Calculated properties

According to hybrid DFT (HSE06), hexagonal LuF3 (space group P63/m) has a calculated band gap of 10.40 eV.